First-principles data

When tetragonal ordered Zn0.4Hg0.6Te [I-4m2, #119] is calculated with Stillinger-Weber (force field), the volume per atom is 31.5 Å³/atom.
When tetragonal Cu2MgTa [P4/mmm, #123] (at the lattice parameters of MgTaRu2) is calculated with HSE06, the lowest zone-centre optic mode frequency (negative when imaginary) is 140.9 cm⁻¹.
When CaAg4P2 [Cmmm] is calculated with r2SCAN, the volume per atom is 18.4 Å³/atom.
We ran r2SCAN on orthorhombic CdGeO4Pb [Pmc21, #26] (-0.8% (100) biaxial strain) and found that its density of states within about 0.4 eV of the Fermi energy is 0.096 states/eV per atom, its strain energy E_s is 0.731 meV/atom and its direction-averaged in-plane stress σ_ip (positive for tension) is -1.020 GPa.